Simulation summary

Task: estimate the r2SCAN meta-GGA result for a suspended 1.15 nm diameter [100]-oriented nanowire of tetragonal zirconium trialuminide (#139) (D023 structure, 24 atoms per repeat, as Al18Zr6, 300 K, current along the wire) (remark: not checked against measurements; magnetic here, unlike the bulk, perhaps spuriously; functionals differ widely on its moments; another spin state competes).
Answer: ballistic conductance G$_b$ 2.81 G₀, ballistic conductance per unit area 0.211 ×10¹⁵ S/m², ballistic conductance per unit area normalised by its bulk value 0.484, bulk-normalized conductivity (CRTA, same τ as bulk) 0.195 and majority-spin fraction of the ballistic conductance 53 %

Q: What does r2SCAN meta-GGA give for a dangling bond on a Ga atom bonded to three N, with Cl added, near the interface of SiO$_2$ on the polar orientations of GaN (0.6 Å into the GaN from interface 1, the Ga face, (0001), of GaN against SiO2) (remark: one site in one model; one charge is only metastable; a lower structure may be missing; the passivant doesn't stay bonded at the defect; the defect moves or rebonds away from this site; the same calculation in HSE06 missed its lab check)?
A: The (0/-1) charge transition level above the VBM of GaN is 2.82 eV.

Q: What does LC-ωPBE-D3(BJ)/SMD//B3LYP-D4 give for the aqueous cleavage of the Si-H bond of Si(OSiH3)2(SiH3)-H (a cluster model of silicon's native oxide) by F⁻ with NH4⁺ (3 further explicit waters, etchant at 1 mol/L, its parts already together, associative path) (remark: this method missed its lab check)?
A: The largest free energy barrier at 25 °C measured from the reactants or any preceding minimum is 67.0 kJ/mol and the log10 of the per-bond transition state theory rate in s⁻¹ at 25 °C with 1 M preformed etchant complex is 1.0.

Task: estimate the HISS result for a near-interface oxygen vacancy in the HfO$_2$/Ga-terminated GaAs(001) stack (3.5 Å into the amorphous HfO2 from interface 2, the lower cation-terminated (001) face of GaAs against HfO2, at a site bonded to 2 Hf) (remark: one site in one model; one charge is only metastable; the same calculation in HSE06 missed its lab check).
Answer: (+1/0) charge transition level above the VBM of GaAs 2.19 eV